Q: What does PBE give for the (11-20) surface of CdPbTe2 (R-3m) (t_film = 9.0 Å)?
A: The valence band maximum below the vacuum level is 4.80 eV.

Q: What does HSE06 give for ordered In0.75Ga0.25N (R3m)?
A: The calculated lowest direct bandgap is 0.816 eV.

Q: What does AM05 give for neutral lithium at an interstitial site in rocksalt yttrium arsenide (yttrium-rich, 32 atoms/cell) (remark: doubtful: it includes the strain energy of another functional's geometry)?
A: The energy of formation is 0.40 eV.

Task: estimate the LDA result for a neutral vacant molybdenum site in VMoS2Se2 (P3m1) (relative to the pure elements, supercell of 24 atoms) (remark: doubtful: it includes the strain energy of another functional's geometry).
Answer: energy of formation 5.95 eV

Q: What does PBE give for the (100) surface of PbSiGe2 (Pmn21) (4.2 Å film)?
A: The calculated electronic band gap is 0.00 eV.

Q: What does PBE0 give for BiSbSeTe2 (Cm)?
A: The calculated electronic band gap is 0.85 eV.

Task: estimate the BLYP result for neutral titanium on the zirconium site in Ti2ZrN3 (I4/mmm) (calculated in a cell of 30 atoms).
Answer: average DOS within approximately ±0.4 eV of the Fermi level 0.423 states/eV per atom

Task: estimate the PBE0@PBE result for the (110) surface of Ge2N2O (Cmc21) (t_film = 9.8 Å).
Answer: calculated lowest direct bandgap 4.392 eV